Computed values

Within TM, Ta3MoC4 (tantalum molybdenum carbide) [Pm-3m] is found to have a formation energy from the elements of -0.5 eV atom⁻¹. Within SCAN, the Ta-Nb-Ni-Al compound TaNb2Ni2Al7 [Cm] (16 GPa) is found to have a calculated bandgap energy of 0.0 eV.